GeHf2O8Zr (space group I-42m)
functional: DFT-r2SCAN
G: 45 GPa
Young's modulus: 126 GPa

CaLa4O15Ti4 (space group P-3c1)
functional: DFT-r2SCAN
G: 84 GPa
Young's modulus: 216 GPa

InLiMg4Sn (space group P4/mmm)
functional: DFT-PBEsol
G: 22 GPa
Young's modulus: 55 GPa

Cs2HgI2F2 (space group I4/mmm)
functional: r2SCAN+rVV10
G: 7.4 GPa
Young's modulus: 19.8 GPa

α-cadmium uranate
functional: DFT-r2SCAN
G: 50 GPa
Young's modulus: 136 GPa

GeI4Tl2 (space group Pbam)
functional: r2SCAN+rVV10
G: 7.8 GPa
Young's modulus: 20.4 GPa

B6CeCo12 (space group R-3m)
functional: DFT-r2SCAN
G: 126.4 GPa
Young's modulus: 319 GPa

thorium tetraboride (space group P4/mbm)
functional: DFT-r2SCAN
G: 186.4 GPa
Young's modulus: 429 GPa
experiment: Young's modulus 148 GPa (ThB4 type)

Ac2CoGaO6 (space group Fm-3m)
functional: r2SCAN+U
G: 121 GPa
Young's modulus: 301 GPa

AuH2ISr2 (space group P4mm)
functional: DFT-r2SCAN
G: 15.9 GPa
Young's modulus: 40.7 GPa

BeCoNiSi (space group P4/nmm)
functional: DFT-r2SCAN
G: 110 GPa
Young's modulus: 283 GPa

Heusler Ru2NbGa (space group Fm-3m)
functional: DFT-r2SCAN
G: 124 GPa
Young's modulus: 320 GPa

Na2O20PSi2Sr2Ti4V (space group P1)
functional: DFT-r2SCAN
G: 45 GPa
Young's modulus: 117 GPa

manganese tetrafluoride (space group P4_332)
functional: r2SCAN+U
G: 14 GPa
Young's modulus: 33 GPa

Cs2NaS4Sb (space group C2)
functional: r2SCAN+rVV10
G: 5.9 GPa
Young's modulus: 15.5 GPa

thallium(I) arsenate (space group P-3)
functional: r2SCAN+rVV10
G: 11.2 GPa
Young's modulus: 27 GPa

UTc3C (space group Pm-3m)
functional: DFT-PBEsol
G: 125 GPa
Young's modulus: 326 GPa

Al2LaLuO6 (space group P2_1/m)
functional: DFT-r2SCAN
G: 122 GPa
Young's modulus: 304 GPa

Ga3Ni5 (space group Cmmm)
functional: DFT-r2SCAN
G: 75 GPa
Young's modulus: 198 GPa

Th2CO2 (space group P-3m1)
functional: DFT-r2SCAN
G: 84 GPa
Young's modulus: 216 GPa

BrH3I2Sr3 (space group Cmme)
functional: r2SCAN+rVV10
G: 15 GPa
Young's modulus: 36.6 GPa

Ba2(OH)3I (space group P-62m)
functional: r2SCAN+rVV10
G: 15 GPa
Young's modulus: 40.7 GPa

Ba2ZnWO6 (space group Fm-3m)
functional: DFT-r2SCAN
G: 62 GPa
Young's modulus: 162 GPa

Ir2NiW (space group Cmcm)
functional: DFT-PBEsol
G: 134 GPa
Young's modulus: 355 GPa